First-principles data

Pb3MgSe4 (space group P4/mmm) was studied in PET-OMat-S (machine-learned potential), where its Voigt–Reuss–Hill shear modulus equals 23.60 GPa, its aggregate Young's modulus Y (VRH) equals 60.67 GPa, its single-crystal elastic constant C11 equals 78.22 GPa, its single-crystal elastic constant C12 equals 46.71 GPa, its single-crystal elastic constant C13 equals 15.82 GPa and its single-crystal elastic constant C33 equals 110.5 GPa. Rb₂I₂Br₃Cl (space group R3m) was studied in PET-MAD-S 1.6 (machine-learned potential), where its Voigt–Reuss–Hill shear modulus equals 4.05 GPa, its aggregate Young's modulus Y (VRH) equals 10.83 GPa, its largest normal-mode wavenumber at the simulation cell's Brillouin-zone center equals 225.7 cm⁻¹, its RbIBr₂–RbICl₂ mixing energy (R3̄m endmembers as reference) equals 2.539 meV per atom, its Voigt-Reuss-Hill Poisson ratio ν_VRH equals 0.339 and its polycrystalline longitudinal elastic wave velocity v_l equals 2.059 km s⁻¹. Within PET-OMat-S (machine-learned potential), Mg3HgSe4 (space group Pm-3m) is found to have a Voigt–Reuss–Hill shear modulus of 33.90 GPa, an aggregate Young's modulus Y (VRH) of 85.36 GPa, a largest normal-mode wavenumber at the simulation cell's Brillouin-zone center of 178.0 cm⁻¹, a MgSe–HgSe mixing energy (Fm3̄m endmembers as reference) of 32.89 meV per atom, a Voigt-Reuss-Hill Poisson ratio ν_VRH of 0.259 and a polycrystalline longitudinal elastic wave velocity v_l of 4.332 km s⁻¹. Sr₃Al₂S₆ (space group I4/mmm) was studied in GGA-PBEsol, where its Voigt–Reuss–Hill shear modulus equals 17.37 GPa, its aggregate Young's modulus Y (VRH) equals 47.52 GPa, its single-crystal elastic constant C11 equals 82.27 GPa, its single-crystal elastic constant C12 equals 78.76 GPa, its single-crystal elastic constant C13 equals 27.95 GPa and its single-crystal elastic constant C33 equals 108.2 GPa. Within Stillinger-Weber (force field), CdHgZn₄Se₂Te₄ (space group C2) is found to have a Voigt–Reuss–Hill shear modulus of 21.70 GPa, an aggregate Young's modulus Y (VRH) of 57.42 GPa, a largest normal-mode wavenumber at the simulation cell's Brillouin-zone center of 301.1 cm⁻¹, a HgZn₂SeTe₂–CdZn₂SeTe₂ mixing energy (Imm2 endmembers as reference) of -0.068 meV per atom, a Voigt-Reuss-Hill Poisson ratio ν_VRH of 0.323 and a polycrystalline longitudinal elastic wave velocity v_l of 3.684 km s⁻¹. HfTiCu₄Al₂ (space group P6̄m2) was studied in PET-OMat-S (machine-learned potential), where its Voigt–Reuss–Hill shear modulus equals 69.82 GPa, its aggregate Young's modulus Y (VRH) equals 177.6 GPa, its single-crystal elastic constant C11 equals 224.9 GPa, its single-crystal elastic constant C12 equals 97.26 GPa, its single-crystal elastic constant C13 equals 68.91 GPa and its single-crystal elastic constant C33 equals 247.4 GPa. Within Stillinger-Weber (force field), Cd₆ZnSe₃Te₄ (space group R3m) is found to have a Voigt–Reuss–Hill shear modulus of 24.21 GPa, an aggregate Young's modulus Y (VRH) of 62.32 GPa, a single-crystal elastic constant C11 of 82.69 GPa, a single-crystal elastic constant C12 of 32.59 GPa, a single-crystal elastic constant C13 of 30.17 GPa and a single-crystal elastic constant C33 of 87.93 GPa. BaSrFe₂S₆ (space group Fm3̄m) was studied in r²SCAN (remark: doubtful), where its Voigt–Reuss–Hill shear modulus equals 26.66 GPa, its aggregate Young's modulus Y (VRH) equals 70.45 GPa, its single-crystal elastic constant C11 equals 104.2 GPa, its single-crystal elastic constant C12 equals 46.41 GPa, its single-crystal elastic constant C44 equals 25.27 GPa and its Voigt-Reuss-Hill Poisson ratio ν_VRH equals 0.321. Hg4CdSe4Te (space group Imm2) was studied in Stillinger-Weber (force field), where its Voigt–Reuss–Hill shear modulus equals 18.92 GPa, its aggregate Young's modulus Y (VRH) equals 50.30 GPa, its Voigt-Reuss-Hill Poisson ratio ν_VRH equals 0.329, its polycrystalline longitudinal elastic wave velocity v_l equals 3.102 km s⁻¹, its polycrystalline transverse sound velocity equals 1.565 km s⁻¹ and its θ_D from elastic constants equals 169.6 K. Mg₆LaZr (space group P4/mmm) was studied in PET-OMat-S (machine-learned potential), where its Voigt–Reuss–Hill shear modulus equals 25.87 GPa, its aggregate Young's modulus Y (VRH) equals 64.24 GPa, its single-crystal elastic constant C11 equals 89.09 GPa, its single-crystal elastic constant C12 equals 6.00 GPa, its single-crystal elastic constant C13 equals 30.81 GPa and its single-crystal elastic constant C33 equals 59.69 GPa. Cu₂CdGeSe₃S (space group P1) was studied in GGA-PBEsol, where its Voigt–Reuss–Hill shear modulus equals 25.20 GPa, its aggregate Young's modulus Y (VRH) equals 67.33 GPa, its largest normal-mode wavenumber at the simulation cell's Brillouin-zone center equals 321.4 cm⁻¹, its Cu₂CdGeSe₄–Cu₂CdGeS₄ mixing energy (I4̄ endmembers as reference) equals 2.469 meV per atom, its Voigt-Reuss-Hill Poisson ratio ν_VRH equals 0.336 and its polycrystalline longitudinal elastic wave velocity v_l equals 4.295 km s⁻¹. Within GFN1-xTB (tight binding), InGa₂Al₂P₅ (space group I4̄m2) is found to have a Voigt–Reuss–Hill shear modulus of 35.66 GPa, an aggregate Young's modulus Y (VRH) of 91.71 GPa, a single-crystal elastic constant C11 of 124.6 GPa, a single-crystal elastic constant C12 of 33.28 GPa, a single-crystal elastic constant C13 of 55.97 GPa and a single-crystal elastic constant C33 of 102.2 GPa. Within SevenNet-0 (machine-learned potential), Nb₁₁Ru (space group Immm) is found to have a Voigt–Reuss–Hill shear modulus of 7.50 GPa, an aggregate Young's modulus Y (VRH) of 22.17 GPa, a Voigt-Reuss-Hill Poisson ratio ν_VRH of 0.478, a polycrystalline longitudinal elastic wave velocity v_l of 4.571 km s⁻¹, a polycrystalline transverse sound velocity of 0.929 km s⁻¹ and a θ_D from elastic constants of 120.9 K. KAg2 (space group Imma) was studied in PET-OMAD-S (machine-learned potential), where its Voigt–Reuss–Hill shear modulus equals 11.38 GPa, its aggregate Young's modulus Y (VRH) equals 30.47 GPa, its Voigt-Reuss-Hill Poisson ratio ν_VRH equals 0.339, its polycrystalline longitudinal elastic wave velocity v_l equals 2.910 km s⁻¹, its polycrystalline transverse sound velocity equals 1.438 km s⁻¹ and its θ_D from elastic constants equals 163.0 K. Within SevenNet-0 (machine-learned potential), Hf₂V₃Co (space group R3̄m) is found to have a Voigt–Reuss–Hill shear modulus of 21.30 GPa, an aggregate Young's modulus Y (VRH) of 61.23 GPa, a single-crystal elastic constant C11 of 190.0 GPa, a single-crystal elastic constant C12 of 148.4 GPa, a single-crystal elastic constant C13 of 145.2 GPa and a single-crystal elastic constant C33 of 205.2 GPa. Cd₅S₂Te₃ (space group I4̄m2) was studied in Stillinger-Weber (force field), where its Voigt–Reuss–Hill shear modulus equals 24.67 GPa, its aggregate Young's modulus Y (VRH) equals 63.17 GPa, its single-crystal elastic constant C11 equals 78.77 GPa, its single-crystal elastic constant C12 equals 26.66 GPa, its single-crystal elastic constant C13 equals 35.93 GPa and its single-crystal elastic constant C33 equals 76.98 GPa. Within PET-OMAD-S (machine-learned potential), Hf₂Pt₂GaSb (space group I4̄2d) is found to have a Voigt–Reuss–Hill shear modulus of 64.97 GPa, an aggregate Young's modulus Y (VRH) of 169.9 GPa, a single-crystal elastic constant C11 of 218.2 GPa, a single-crystal elastic constant C12 of 114.3 GPa, a single-crystal elastic constant C13 of 112.1 GPa and a single-crystal elastic constant C33 of 214.1 GPa. MoPd₃ (space group P6₃/mmc) was studied in PET-OMat-S (machine-learned potential), where its Voigt–Reuss–Hill shear modulus equals 77.19 GPa, its aggregate Young's modulus Y (VRH) equals 206.6 GPa, its single-crystal elastic constant C11 equals 324.5 GPa, its single-crystal elastic constant C12 equals 162.8 GPa, its single-crystal elastic constant C13 equals 144.4 GPa and its single-crystal elastic constant C33 equals 360.1 GPa. AgHg2InSe4 (space group I-42m) was studied in SevenNet-l3i5 (machine-learned potential), where its Voigt–Reuss–Hill shear modulus equals 12.69 GPa, its aggregate Young's modulus Y (VRH) equals 34.63 GPa, its single-crystal elastic constant C11 equals 53.23 GPa, its single-crystal elastic constant C12 equals 37.72 GPa, its single-crystal elastic constant C13 equals 37.73 GPa and its single-crystal elastic constant C33 equals 51.40 GPa. Cs₂CdSe₂ (space group Ibam) was studied in MACE-MPA-0 (machine-learned potential), where its Voigt–Reuss–Hill shear modulus equals 4.73 GPa, its aggregate Young's modulus Y (VRH) equals 12.89 GPa, its largest normal-mode wavenumber at the simulation cell's Brillouin-zone center equals 163.5 cm⁻¹, its Voigt-Reuss-Hill Poisson ratio ν_VRH equals 0.362, its polycrystalline longitudinal elastic wave velocity v_l equals 2.216 km s⁻¹ and its polycrystalline transverse sound velocity equals 1.031 km s⁻¹. CoNi₂Ru (space group I4/mmm) was studied in SevenNet-0 (machine-learned potential), where its Voigt–Reuss–Hill shear modulus equals 61.50 GPa, its aggregate Young's modulus Y (VRH) equals 169.0 GPa, its largest normal-mode wavenumber at the simulation cell's Brillouin-zone center equals 254.5 cm⁻¹, its CoNi₃–CoRu₃ mixing energy (P4/mmm endmembers as reference) equals 11.29 meV per atom, its Voigt-Reuss-Hill Poisson ratio ν_VRH equals 0.374 and its polycrystalline longitudinal elastic wave velocity v_l equals 5.567 km s⁻¹. RhNi₂Co₃ (space group P4/mmm) was studied in MACE-MPA-0 (machine-learned potential), where its Voigt–Reuss–Hill shear modulus equals 115.7 GPa, its aggregate Young's modulus Y (VRH) equals 294.3 GPa, its single-crystal elastic constant C11 equals 381.1 GPa, its single-crystal elastic constant C12 equals 98.71 GPa, its single-crystal elastic constant C13 equals 163.7 GPa and its single-crystal elastic constant C33 equals 321.1 GPa. B₄PBiSb₂ (space group R3m) was studied in PET-OMAD-S (machine-learned potential), where its Voigt–Reuss–Hill shear modulus equals 67.05 GPa, its aggregate Young's modulus Y (VRH) equals 165.3 GPa, its single-crystal elastic constant C11 equals 202.9 GPa, its single-crystal elastic constant C12 equals 60.79 GPa, its single-crystal elastic constant C13 equals 42.60 GPa and its single-crystal elastic constant C33 equals 229.0 GPa. Ti₃SnO₈ (space group C222) was studied in r²SCAN, where its Voigt–Reuss–Hill shear modulus equals 55.59 GPa, its aggregate Young's modulus Y (VRH) equals 152.0 GPa, its largest normal-mode wavenumber at the simulation cell's Brillouin-zone center equals 816.7 cm⁻¹, its TiO₂–SnO₂ mixing energy (I41/amd endmembers as reference) equals 20.63 meV per atom, its Voigt-Reuss-Hill Poisson ratio ν_VRH equals 0.367 and its polycrystalline longitudinal elastic wave velocity v_l equals 7.691 km s⁻¹. Ca₃ZnO₄ (space group Pm3̄m) was studied in GGA-PBEsol, where its Voigt–Reuss–Hill shear modulus equals 79.60 GPa, its aggregate Young's modulus Y (VRH) equals 197.0 GPa, its largest normal-mode wavenumber at the simulation cell's Brillouin-zone center equals 410.0 cm⁻¹, its Voigt-Reuss-Hill Poisson ratio ν_VRH equals 0.237, its polycrystalline longitudinal elastic wave velocity v_l equals 7.529 km s⁻¹ and its polycrystalline transverse sound velocity equals 4.419 km s⁻¹. TiPdAl₅ (space group P4/mmm) was studied in SevenNet-0 (machine-learned potential), where its Voigt–Reuss–Hill shear modulus equals 24.66 GPa, its aggregate Young's modulus Y (VRH) equals 68.69 GPa, its single-crystal elastic constant C11 equals 148.7 GPa, its single-crystal elastic constant C12 equals 74.20 GPa, its single-crystal elastic constant C13 equals 95.22 GPa and its single-crystal elastic constant C33 equals 132.3 GPa. RbKMg2Sb2 (space group P4mm) was studied in GGA-PBEsol, where its Voigt–Reuss–Hill shear modulus equals 14.45 GPa, its aggregate Young's modulus Y (VRH) equals 36.03 GPa, its single-crystal elastic constant C11 equals 54.91 GPa, its single-crystal elastic constant C12 equals 8.03 GPa and its single-crystal elastic constant C13 equals 14.08 GPa. ilmenite CdSnO3 (space group R-3) was studied in GGA-PBEsol, where its Voigt–Reuss–Hill shear modulus equals 45.44 GPa, its aggregate Young's modulus Y (VRH) equals 123.4 GPa, its single-crystal elastic constant C11 equals 259.7 GPa, its single-crystal elastic constant C12 equals 138.2 GPa and its single-crystal elastic constant C13 equals 95.35 GPa. CdInBiTe (space group R3m) was studied in GGA-PBEsol, where its Voigt–Reuss–Hill shear modulus equals 14.41 GPa, its aggregate Young's modulus Y (VRH) equals 38.34 GPa, its single-crystal elastic constant C11 equals 60.25 GPa, its single-crystal elastic constant C12 equals 28.51 GPa, its single-crystal elastic constant C13 equals 23.82 GPa and its single-crystal elastic constant C33 equals 65.39 GPa. Within GGA-PBEsol, Mg₂BeHg₃Te₆ (space group P3m1) is found to have a Voigt–Reuss–Hill shear modulus of 13.42 GPa, an aggregate Young's modulus Y (VRH) of 36.34 GPa, a single-crystal elastic constant C11 of 59.81 GPa, a single-crystal elastic constant C12 of 31.80 GPa, a single-crystal elastic constant C13 of 29.31 GPa and a single-crystal elastic constant C33 of 73.64 GPa. GaAl₆BN₈ (space group P4̄m2) was studied in GGA-PBEsol, where its Voigt–Reuss–Hill shear modulus equals 128.9 GPa, its aggregate Young's modulus Y (VRH) equals 321.8 GPa, its single-crystal elastic constant C11 equals 427.5 GPa, its single-crystal elastic constant C12 equals 52.52 GPa and its single-crystal elastic constant C13 equals 162.9 GPa. Li₇O₂Cl₃ (space group I4/mmm) was studied in GGA-PBEsol, where its Voigt–Reuss–Hill shear modulus equals 32.18 GPa, its aggregate Young's modulus Y (VRH) equals 78.94 GPa, its single-crystal elastic constant C11 equals 90.50 GPa, its single-crystal elastic constant C12 equals 25.12 GPa and its single-crystal elastic constant C13 equals 29.59 GPa.